DFT results

| formula | system | method | remark | result |
|---|---|---|---|---|
| a free-standing (101) film of 8 cation layers cut from polar orthorhombic (Pca21) HfO2 | polar axis c, with 1 × (O²⁻ added on the positive face and O²⁻ taken off on the negative face) per 36 Å² cell | HSE06 on r²SCAN+rVV10 geometries | this method missed its lab check; the k-mesh can miss a band edge | bulk-referenced ionization potential of the positively polarized surface 7.47 eV; bulk-referenced ionization potential of the negatively polarized surface 6.05 eV |
| a free-standing (001) film of 6 cation layers cut from antipolar orthorhombic (Pbca) Hf0.5Zr0.5O2 | indexed on a 10.0 × 5.2 × 5.1 Å cell, Hf and Zr in alternate planes, at -3% biaxial strain, bare | r²SCAN+rVV10 | the same calculation in HSE06 missed its lab check; the k-mesh can miss a band edge | E$_{vac}$ − E$_{VBM}$(bulk) averaged over both surfaces 7.19 eV |
| a free-standing (101) film of 3 cation layers cut from monoclinic (P21/c) ZrO2 | bare | r²SCAN+rVV10 | not checked against measurements; it may have no barrier to the lower form; only metastable; the k-mesh can miss a band edge | ionisation energy (mean of both faces) 6.89 eV; electron affinity E$_{vac}$ − E$_{C}$ (avg. of both sides) 3.01 eV; calculated E$_{gap}$ (counting any surface states) 3.87 eV |